Task: estimate the RPBE result for the Si dangling bond with one Ge, one O and one Si neighbour near the interface of HfO₂/SiO₂ on (001)-oriented Si₀.₇₅Ge₀.₂₅ strained to Si (0.6 Å into the Si0.75Ge0.25 from interface 1, the upper (001) face of Si0.75Ge0.25 against SiO2, total charge 0, reaction: Si-H + HF → Si-F + H2) (remark: one path at one site in one model; not checked against measurements).
Answer: reactant-state energy measured from the neutral passivated site and a gas-phase HF molecule at infinite separation 1.10 eV, relative energy of the transition structure (zero: neutral passivated defect alone + gaseous HF) 1.66 eV, product-state energy referenced to the isolated neutral passivated defect and gaseous HF -0.63 eV and total-energy change from separated reactants to separated products -0.97 eV

Q: What does hybrid DFT (HSE06) give for an N3≡Al• dangling bond near the Si₃N₄/polar Al₀.₂₅Ga₀.₇₅N interfaces (0.7 Å into the Al0.25Ga0.75N from interface 1, the metal face, (0001), of Al0.25Ga0.75N against Si3N4, total charge 0, reaction: among the atoms of Al-H + HF, a step that breaks Al-H and N-H and forms H-H) (remark: one path at one site in one model; not checked against measurements)?
A: The reactant-state energy measured from the neutral passivated site and a gas-phase HF molecule at infinite separation is -0.63 eV, the product-state energy referenced to the isolated neutral passivated defect and gaseous HF is -0.80 eV and the total-energy change from separated reactants to separated products is -1.71 eV.

Q: What does RPBE give for a threefold-coordinated As with a dangling bond, bonded to one As, one Ga and one In, near the interface of Al₂O₃ on the As-terminated In₀.₅Ga₀.₅As(001) surface (1.3 Å into the In0.5Ga0.5As from interface 1, the upper As-terminated (001) face of In0.5Ga0.5As against Al2O3, total charge 0, reaction: As-H + HF → As-F + H2) (remark: one path at one site in one model; an end point may not be fully relaxed; the path dips below its start; not checked against measurements)?
A: The reactant-state energy measured from the neutral passivated site and a gas-phase HF molecule at infinite separation is 0.44 eV.

Q: What does RPBE give for a Si dangling bond backed by three Si atoms near the interface of SiO₂ on Si₀.₇₅Ge₀.₂₅(001) under strain to Si (0.8 Å into the Si0.75Ge0.25 from interface 2, total charge 0, reaction: Si-H + HF → Si-F + H2) (remark: one path at one site in one model; not checked against measurements)?
A: The reactant-state energy measured from the neutral passivated site and a gas-phase HF molecule at infinite separation is 0.50 eV, the relative energy of the transition structure (zero: neutral passivated defect alone + gaseous HF) is 1.80 eV, the product-state energy referenced to the isolated neutral passivated defect and gaseous HF is 0.20 eV and the total-energy change from separated reactants to separated products is -0.68 eV.

Task: estimate the hybrid DFT (HSE06) result for a threefold-coordinated Ga atom with one dangling bond and three N neighbours, near the interface between Si₃N₄ and the polar faces of GaN (0.6 Å into the GaN from interface 1, the Ga face, (0001), of GaN against Si3N4, total charge 0, reaction: Ga-H + HF → Ga-F + H2) (remark: one path at one site in one model; the start is hardly a minimum; not checked against measurements).
Answer: reactant-state energy measured from the neutral passivated site and a gas-phase HF molecule at infinite separation 1.82 eV